the reaction Rh(EtCp)(cod)* → Rh(cod)* + (EtCp)* on Rh(111) precovered with 1.3 (EtCp) per nm², 1.57 nm² cell, cod: 1,5-cyclooctadiene | optB88-vdW//rev-vdW-DF2 (remark: the same calculation in rev-vdW-DF2 missed its lab check on clean surfaces' barriers; the path may rise further; only an estimate, as no saddle converged) | activation energy from the adsorbed reactant: 0.99 eV
the reaction Ir(acac)3* → Ir(CH3C(O)CC(CH3)O)(acac)2* + H* on Ir(211) precovered with 2.2 B per nm², 1.82 nm² cell, acac: acetylacetonate | rev-vdW-DF2 (remark: this method missed its lab check on clean surfaces' barriers) | activation energy from the adsorbed reactant: 1.07 eV | energy of the activated complex relative to the reactant in the gas phase: -1.92 eV
HCOOH* → COOH* + H* on Mo(110) precovered with 4.5 N(CH3)2/nm², lateral cell area: 1.12 nm² | RPBE//rev-vdW-DF2 (remark: the layer rearranges into a higher form than its reference, and a lower one may exist; the reactant is unbound in this method, so this means little) | activation energy from the adsorbed reactant: 0.34 eV